Simulation summary

tetragonal Ti3HfCu2 (space group P4/mmm) by PBEsol => transverse speed of sound in a polycrystal 2.476 km/s, elastic Debye temperature 330.5 K
monoclinic YSc3Ga2N6 (space group P2/m) by PBEsol => transverse speed of sound in a polycrystal 4.601 km/s, elastic Debye temperature 678.5 K
ScAsS2 (space group P1) by r2SCAN => transverse speed of sound in a polycrystal 2.277 km/s, elastic Debye temperature 260.9 K
Ta2NbSi2 (space group P4/mbm) by PBEsol => transverse speed of sound in a polycrystal 3.365 km/s, elastic Debye temperature 446.3 K
Ca2SnTe3 (space group Immm) by LDA => transverse speed of sound in a polycrystal 2.218 km/s, elastic Debye temperature 235.4 K
orthorhombic Ta4NbMo2 (space group Cmmm) by HSE06 => transverse speed of sound in a polycrystal 1.901 km/s, elastic Debye temperature 245.7 K
monoclinic CsKLi2ZrTe4 (space group P2) by HSE06 => transverse speed of sound in a polycrystal 1.230 km/s, elastic Debye temperature 122.1 K
orthorhombic Rh2In3Sn (space group Fmm2) by MACE-MPA-0 (machine-learned potential) => transverse speed of sound in a polycrystal 2.093 km/s, elastic Debye temperature 254.9 K
monoclinic Y6AsPS4 (space group C2/m) by PET-OMat-S (machine-learned potential) => transverse speed of sound in a polycrystal 3.096 km/s, elastic Debye temperature 366.1 K
PbMg2ZnSe4 (space group Pm) by PBEsol => transverse speed of sound in a polycrystal 1.504 km/s, elastic Debye temperature 168.8 K
tetragonal Sr4Ir4CdInSi2 (space group I4mm) by PET-MAD-S 1.6 (machine-learned potential) => transverse speed of sound in a polycrystal 2.174 km/s, elastic Debye temperature 245.5 K
monoclinic Si5GeP8 (space group Cc) by PET-MAD-S 1.6 (machine-learned potential) => transverse speed of sound in a polycrystal 3.704 km/s, elastic Debye temperature 444.9 K
triclinic ZrTi3S8 (space group P1) by PET-OMAD-S (machine-learned potential) => transverse speed of sound in a polycrystal 3.080 km/s, elastic Debye temperature 391.8 K
tetragonal Fe2Pd5Pt (space group I4/mmm) by EAM (force field) => transverse speed of sound in a polycrystal 2.269 km/s, elastic Debye temperature 315.8 K
orthorhombic V3Pd6ZnCd2 (space group Cmmm) by SevenNet-0 (machine-learned potential) (remark: doubtful: it relaxed to a cell whose proportions differ from the given one's by over 8%) => transverse speed of sound in a polycrystal 2.182 km/s, elastic Debye temperature 293.7 K
monoclinic cadmium metatantalate (CdTa2O6) (space group C2/m) by PBEsol => transverse speed of sound in a polycrystal 2.484 km/s, elastic Debye temperature 349.7 K